We ran PBEsol ΔSCF on r2SCAN+rVV10 geometries on a surface Pt atom (bonded to 9 Pt, and to O of the adsorbate; 0.1 Å above the adsorbate-free surface's top heavy atom; one of 3 alike) beside the adsorbed product of the step OH* → O* + H* (earlier: OH is adsorbed alone) on bare Pt(111) (coverage 0.94 per nm²) (remark: the program warned about the relaxation's electronic state; the product may have lower forms) and found that its Pt 4f7/2 core-level binding energy (CLBE, Fermi-level reference, aligned to one measured peak) is 71.20 eV and its ΔE_B(Pt 4f7/2) relative to the substrate line is 0.13 eV.